Calculated properties

ωB97M-V/C-PCM//B3LYP-D4 gives the reaction of the F⁻ anion with the silicon nitride model compound Si(NHSiH<sub>3</sub>)(NH<sub>2</sub>)<sub>2</sub>-NH<sub>2</sub> to break the Si–N bond under aqueous conditions (3 additional explicit water molecules, 1 M etchant, associative mechanism) (remark: this method missed its lab check; the change with temperature is unreliable; ωB97M-V's Si-N barriers are far below those from measured etch rates) a log10 of the Eyring rate per bond in s⁻¹ (80 °C, 1 mol/L of etchant) of 0.5.
r2SCAN-D4/SMD//B3LYP-D4 predicts that the aqueous cleavage of the Ge-Ge bond of GeH2(GeH3)-GeH3 (a cluster model of germanium) by water (helped by HF) (3 further explicit waters, etchant at 1 mol/L, direct path with no adduct) (remark: this method missed its lab check; the change with temperature is unreliable; ωB97M-V's barriers for Ge and SiGe are far above those from measured etch rates) has a log10 of the Eyring rate per bond in s⁻¹ (80 °C, 1 mol/L of etchant) of -12.9.
PBE0-D3(BJ)/SMD//B3LYP-D4 predicts that the breaking of the Si-O bond in a cluster model of SiO<sub>2</sub>, Si(OH)<sub>3</sub>-OSiH<sub>3</sub>, on reaction with HF in the aqueous phase (1 further explicit water, etchant at 1 mol/L, associative path) (remark: this method missed its lab check; the change with temperature is unreliable) has a log10 of the Eyring rate per bond in s⁻¹ (80 °C, 1 mol/L of etchant) of 0.2.
LC-ωPBE-D3(BJ)/SMD//B3LYP-D4 gives the aqueous cleavage of the Si-N bond of Si(CH3)(NH2)2-NHSiH3 (a cluster model of SiCN) by water (helped by H3PO4) (3 further explicit waters, etchant at 1 mol/L, associative path) (remark: this method missed its lab check; the change with temperature is unreliable; probably overstates the barrier, as another protonated group would leave first; ωB97M-V's Si-N barriers are far below those from measured etch rates) a log10 of the Eyring rate per bond in s⁻¹ (80 °C, 1 mol/L of etchant) of 6.0 and a log10 of the Eyring rate per bond in s⁻¹ (160 °C, 1 mol/L of etchant) of 7.1.
ωB97M-V/C-PCM//B3LYP-D4 predicts that the aqueous oxidation of the Si-As bond of Si(OH)3-AsH2 (a cluster model of arsenic-doped silicon) by HO2⁻ (3 further explicit waters, etchant at 1 mol/L, multistep oxidation) (remark: this method missed its lab check; the change with temperature is unreliable) has a log10 of the Eyring rate per bond in s⁻¹ (80 °C, 1 mol/L of etchant) of 6.6.
ωB97M-V/C-PCM//B3LYP-D4 predicts that the cleavage of the Si–O bond by aqueous H<sub>2</sub>PO<sub>4</sub>⁻ in the Si(OH)<sub>2</sub>F-OSiH<sub>3</sub> cluster model of SiO<sub>2</sub> (3 additional explicit water molecules, 1 M etchant, associative mechanism) (remark: this method missed its lab check; the change with temperature is unreliable) has a log10 of the Eyring rate per bond in s⁻¹ (80 °C, 1 mol/L of etchant) of 5.2 and a log10 of the Eyring rate per bond in s⁻¹ (160 °C, 1 mol/L of etchant) of 4.8.
ωB97M-V/C-PCM//B3LYP-D4 predicts that the aqueous cleavage of the Si-N bond of SiH-NH at a corner of the cage Si4(NH)6, whose other corners bear H (a cluster model of silicon nitride) by H3PO4 (3 further explicit waters, etchant at 1 mol/L, direct path with no adduct) (remark: this method missed its lab check; the change with temperature is unreliable; ωB97M-V's Si-N barriers are far below those from measured etch rates) has a log10 of the Eyring rate per bond in s⁻¹ (80 °C, 1 mol/L of etchant) of 8.1 and a log10 of the Eyring rate per bond in s⁻¹ (160 °C, 1 mol/L of etchant) of 6.9.
LC-ωPBE-D3(BJ)/SMD//B3LYP-D4 predicts that cleavage of the Si–O bond in Si(CH<sub>3</sub>)(OH)<sub>2</sub>-OSiH<sub>3</sub>, a molecular model of low-k organosilicate glass, by aqueous NH<sub>3</sub> (3 additional explicit water molecules, 1 M etchant, associative mechanism) (remark: this method missed its lab check; the change with temperature is unreliable) has a log10 of the Eyring rate per bond in s⁻¹ (80 °C, 1 mol/L of etchant) of -5.5.
r2SCAN-D4/SMD//B3LYP-D4 predicts that Ge–Si hydrolysis (cluster: Ge(OH)<sub>2</sub>F-SiH<sub>3</sub>, model for: SiGe, reagent and solvent: water) (in neat water with 3 additional explicit waters, associative route) (remark: this method missed its lab check; the change with temperature is unreliable; ωB97M-V's barriers for Ge and SiGe are far above those from measured etch rates) has a log10 of the Eyring rate per bond in s⁻¹ (80 °C, in pure water) of -13.9 and a log10 of the Eyring rate per bond in s⁻¹ (160 °C, in pure water) of -10.6.
LC-ωPBE-D3(BJ)/SMD//B3LYP-D4 predicts that the aqueous cleavage of the Si-O bond of Si(OH)3-OSiH3 (a cluster model of SiO2) by water (helped by H2PO4⁻) (3 further explicit waters, etchant at 1 mol/L, associative path) (remark: this method missed its lab check; the change with temperature is unreliable) has a log10 of the Eyring rate per bond in s⁻¹ (80 °C, 1 mol/L of etchant) of 3.5 and a log10 of the Eyring rate per bond in s⁻¹ (160 °C, 1 mol/L of etchant) of 3.3.
ωB97M-V/C-PCM//B3LYP-D4 gives the two-HF pathway for Si–N cleavage of the silicon nitride model cluster Si(NH<sub>2</sub>)<sub>3</sub>-N(SiH<sub>3</sub>)<sub>2</sub> in water (3 additional explicit water molecules, 1 M preassociated etchant, associative pathway) (remark: this method missed its lab check; the change with temperature is unreliable; probably overstates the barrier, as another protonated group would leave first; another path, with a much lower barrier, may be taken instead; ωB97M-V's Si-N barriers are far below those from measured etch rates) a log10 of the Eyring rate per bond in s⁻¹ (80 °C, 1 mol/L of preassociated etchant) of 0.9.
PBE0-D3(BJ)/SMD//B3LYP-D4 predicts that Si-N bond breaking in silicon nitride (modeled by the cluster SiF<sub>3</sub>-NHSiH<sub>3</sub>) by an aqueous etchant of HF plus H<sub>3</sub>PO<sub>4</sub> (3 additional explicit water molecules, 1 M preassociated etchant, associative pathway) (remark: this method missed its lab check; the change with temperature is unreliable; rough, as its top isn't a saddle; ωB97M-V's Si-N barriers are far below those from measured etch rates) has a log10 of the Eyring rate per bond in s⁻¹ (80 °C, 1 mol/L of preassociated etchant) of 5.4 and a log10 of the Eyring rate per bond in s⁻¹ (160 °C, 1 mol/L of preassociated etchant) of 6.1.
r2SCAN-D4/SMD//B3LYP-D4 predicts that the wet-etch step in which aqueous F⁻ together with NH<sub>4</sub>⁺ breaks the Si-Ge bond of Si(GeH<sub>3</sub>)(OH)<sub>2</sub>-GeH<sub>3</sub> (cluster model for SiGe) (3 additional explicit water molecules, 1 M preassociated etchant, associative pathway) (remark: this method missed its lab check; the change with temperature is unreliable; ωB97M-V's barriers for Ge and SiGe are far above those from measured etch rates) has a log10 of the Eyring rate per bond in s⁻¹ (80 °C, 1 mol/L of preassociated etchant) of 6.4.
LC-ωPBE-D3(BJ)/SMD//B3LYP-D4 predicts that the aqueous-phase reaction SiH(GeH<sub>3</sub>)(SiH<sub>3</sub>)-SiH<sub>3</sub> + OH⁻ (Si–Si cleavage, SiGe cluster model) (3 additional explicit water molecules, 1 M etchant, associative mechanism) (remark: this method missed its lab check; the change with temperature is unreliable) has a log10 of the Eyring rate per bond in s⁻¹ (80 °C, 1 mol/L of etchant) of -0.5.
r2SCAN-D4/SMD//B3LYP-D4 gives the aqueous-phase Ge-Ge bond-breaking reaction of HF with Ge(GeH<sub>3</sub>)(SiH<sub>3</sub>)(OH)-GeH<sub>3</sub> (a model compound for SiGe) (1 M etchant, +3 explicit H2O, direct reaction, no adduct formed) (remark: this method missed its lab check; the change with temperature is unreliable; ωB97M-V's barriers for Ge and SiGe are far above those from measured etch rates) a log10 of the Eyring rate per bond in s⁻¹ (80 °C, 1 mol/L of etchant) of -7.2.
LC-ωPBE-D3(BJ)/SMD//B3LYP-D4 gives NH<sub>2</sub>OH-induced Si-O bond rupture in the SiF<sub>3</sub>-OSi(OH)<sub>3</sub> cluster model of SiO<sub>2</sub> in aqueous media with the reagent's O as the donor atom (3 additional explicit water molecules, 1 M etchant, associative mechanism) (remark: this method missed its lab check; the change with temperature is unreliable; a lower path may exist) a log10 of the Eyring rate per bond in s⁻¹ (80 °C, 1 mol/L of etchant) of 6.5.
ωB97M-V/C-PCM//B3LYP-D4 predicts that the aqueous cleavage of the Si-N bond of Si(NHSiH3)(NH2)2-NH2 (a cluster model of silicon nitride) by HF with H3O⁺ (3 further explicit waters, etchant at 1 mol/L, its parts already together, associative path) (remark: this method missed its lab check; the change with temperature is unreliable; ωB97M-V's Si-N barriers are far below those from measured etch rates) has a log10 of the Eyring rate per bond in s⁻¹ (80 °C, 1 mol/L of preassociated etchant) of 8.3.
r2SCAN-D4/SMD//B3LYP-D4 gives the aqueous oxidation of the Si-Si bond of SiH3-SiH3 (a cluster model of silicon) by HO2⁻ (extra explicit H2O: 3, etchant: 1 mol/L, reaction type: multistep oxidation) (remark: this method missed its lab check; the change with temperature is unreliable) a log10 of the Eyring rate per bond in s⁻¹ (80 °C, 1 mol/L of etchant) of 6.8.
ωB97M-V/C-PCM//B3LYP-D4 gives Si-O bond breaking by acid hydrolysis (H<sub>3</sub>O⁺, aqueous) in the Si(OH)<sub>2</sub>F-OSiH<sub>3</sub> cluster model of SiO<sub>2</sub> (3 additional explicit water molecules, 1 M etchant, associative mechanism) (remark: this method missed its lab check; the change with temperature is unreliable; probably too high, as the hydronium must stay beside the bond) a log10 of the Eyring rate per bond in s⁻¹ (80 °C, 1 mol/L of etchant) of -3.8 and a log10 of the Eyring rate per bond in s⁻¹ (160 °C, 1 mol/L of etchant) of -2.8.
PBE0-D3(BJ)/SMD//B3LYP-D4 gives the aqueous cleavage of the Ge-S bond of Ge(OH)3-SGeH3 (a cluster model of sulfur-passivated germanium) by HF (3 additional explicit water molecules, 1 M etchant, associative mechanism) (remark: this method missed its lab check; the change with temperature is unreliable; a lower path may exist) a log10 of the Eyring rate per bond in s⁻¹ (80 °C, 1 mol/L of etchant) of 0.0.
r2SCAN-D4/SMD//B3LYP-D4 predicts that Si–N bond cleavage by aqueous OH⁻ in the silicon nitride cluster model Si(NH<sub>2</sub>)<sub>2</sub>F-NHSiH<sub>3</sub> (1 further explicit water, etchant at 1 mol/L, associative path) (remark: this method missed its lab check; the change with temperature is unreliable; with so few waters the separated reactants lie too high, so the etchant seems too reactive; ωB97M-V's Si-N barriers are far below those from measured etch rates) has a log10 of the Eyring rate per bond in s⁻¹ (80 °C, 1 mol/L of etchant) of 6.3.
ωB97M-V/C-PCM//B3LYP-D4 predicts that the aqueous oxidation of the Si-Si bond of SiH(OH)2-SiH3 (a cluster model of silicon) by H2O2 (3 further explicit waters, etchant at 1 mol/L, multistep oxidation) (remark: this method missed its lab check; the change with temperature is unreliable) has a log10 of the Eyring rate per bond in s⁻¹ (80 °C, 1 mol/L of etchant) of -2.7.
PBE0-D3(BJ)/SMD//B3LYP-D4 gives the Si(NH<sub>2</sub>)<sub>2</sub>F-NHSiH<sub>3</sub> + H<sub>3</sub>O⁺ acid hydrolysis reaction in water (Si–N cleavage, silicon nitride cluster model) (2 additional explicit water molecules, 1 M etchant, associative mechanism) (remark: this method missed its lab check; the change with temperature is unreliable; probably overstates the barrier, as another protonated group would leave first; another path, with a much lower barrier, may be taken instead; ωB97M-V's Si-N barriers are far below those from measured etch rates) a log10 of the Eyring rate per bond in s⁻¹ (80 °C, 1 mol/L of etchant) of 6.5 and a log10 of the Eyring rate per bond in s⁻¹ (160 °C, 1 mol/L of etchant) of 7.4.
LC-ωPBE-D3(BJ)/SMD//B3LYP-D4 gives the aqueous cleavage of the Si-N bond of Si(NH2)2(OH)-NHSiH3 (a cluster model of silicon nitride) by water (helped by NH4⁺) (3 additional explicit water molecules, 1 M etchant, associative mechanism) (remark: this method missed its lab check; the change with temperature is unreliable; ωB97M-V's Si-N barriers are far below those from measured etch rates) a log10 of the Eyring rate per bond in s⁻¹ (80 °C, 1 mol/L of etchant) of 4.9.